cesium germanium triiodide (space group #62) by DFT (LDA) (remark: doubtful: it includes the strain energy of another functional's geometry) -> enthalpy of formation -1.13 eV per atom
21R-silicon carbide by revPBE (remark: doubtful: it includes the strain energy of another functional's geometry) -> enthalpy of formation -0.26 eV per atom; vs observed: SiC (cubic, beta, F-43m): formation enthalpy = -65.3 kJ/mol (298.15 K)
pyrophanite (MnTiO3) (space group R-3) by PBE+U -> enthalpy of formation -2.96 eV per atom; vs observed: formation enthalpy = -1360.1 kJ/mol (pyrophanite, 298.15 K)
Pb4 S3 Se1 (space group #13) by SevenNet-l3i5 (machine-learned potential) -> enthalpy of formation -0.55 eV per atom